{"compound": "amorphous HfO2 surface bearing 6.7 OH groups per nm²", "system": "reaction O-H* + Hf(OtBu)4 → O-Hf(OtBu)3* + tBuOH (Hf(OtBu)4 = tetrakis(tert-butoxo)hafnium) at a full inhibitor layer of (dimethylamino)trimethylsilane (bound by SiMe3(NMe2) + H* → SiC3H9* + C2H7N; 2.5 per nm²), 1.19 nm² supercell, gas pressure 10 Pa", "method": "transition-state theory on ωB97M-V//r2SCAN+rVV10", "remark": "not checked against measurements; a surface atom is drawn up, over an unknown barrier; an unconfirmed saddle; one patch of a glass that a learned potential made; the top may be a constrained point on the way into the layer; with estimated vibrations", "log10 of the reverse rate constant in s⁻¹ (250 °C)": 10.0, "log10 of the reaction probability per collision (250 °C)": -13.7}
{"compound": "amorphous SiO2 surface bearing 4.1 OH groups per nm²", "system": "reaction O-H* + Ru(EtCp)2 → O-Ru(EtCp)* + EtCpH (Ru(EtCp)2 = bis(ethylcyclopentadienyl)ruthenium) at a full inhibitor layer of acetylacetone (enol) (bound by Hacac → C5H7O2* + H*; 0.7 per nm²), 1.45 nm² supercell, gas pressure 10 Pa", "method": "transition-state theory on HSE06-D3(BJ)//r2SCAN+rVV10", "remark": "not checked against measurements; one patch of a glass that a learned potential made; the slab has a lower form; with estimated vibrations", "log10 of the net rate per site in s⁻¹, ignoring competing reactions (250 °C)": -14.1, "log10 of the net rate per site in s⁻¹, ignoring competing reactions (350 °C)": -12.1}
{"compound": "clean W(110) surface", "system": "triisobutylaluminium adsorbed on a full inhibitor layer of butanethiol (bound by BuSH → C4H9S* + ½ H2; 6.1 per nm²), slab cell with a surface area of 1.48 nm²", "method": "r2SCAN+rVV10", "shortest distance from the molecule's Al to an inhibitor's H [Å]": 2.88, "height of the precursor's Al above the undisturbed layer's top heavy atom [Å]": 3.4, "net Bader charge of the adsorbed molecule [e]": 0.01}
{"compound": "clean TiN (100) facet", "system": "reaction [C4H3S]* + Mo(CO)6 → [C4H3S]Mo(CO)5* + CO at a full inhibitor layer of thiophene (bound by thiophene → C4H3S* + ½ H2; 3.9 per nm²), slab cell with a surface area of 1.78 nm²", "method": "r2SCAN+rVV10", "remark": "not checked against measurements", "transition-state energy (relative to the separated reactants) [eV]": 0.61}
{"compound": "clean Cu(100) surface", "system": "reaction RuO4 → RuO3* + O*, 1.01 nm² supercell, gas pressure 10 Pa", "method": "transition-state theory on optB88-vdW//r2SCAN+rVV10", "remark": "r2SCAN+rVV10 missed its lab check on sticking probabilities; a higher saddle may lie on the way; the path was followed in a higher electronic state", "log10 of the net rate per site in s⁻¹, ignoring competing reactions (150 °C)": 4.3, "log10 of the net rate per site in s⁻¹, ignoring competing reactions (250 °C)": 4.1, "log10 of the net rate per site in s⁻¹, ignoring competing reactions (350 °C)": 3.7, "log10 of the net rate per site in s⁻¹, ignoring competing reactions (450 °C)": 3.2}
{"compound": "clean Ru(10-10) surface", "system": "reaction MoOCl4 → MoOCl3* + Cl*, 0.92 nm² supercell, gas pressure 10 Pa", "method": "transition-state theory on rev-vdW-DF2//r2SCAN+rVV10", "remark": "this method missed its lab check on sticking probabilities; a bond of the adsorbed molecule is much longer than in the gas; its electronic state is in doubt; other bonds change too; r2SCAN+rVV10's magnetism here may be an artefact", "Arrhenius activation energy of the reaction from the adsorbed state (250 °C) [eV]": 0.17, "log10 of the rate constant of the reaction from the adsorbed state in s⁻¹ (250 °C)": 11.0}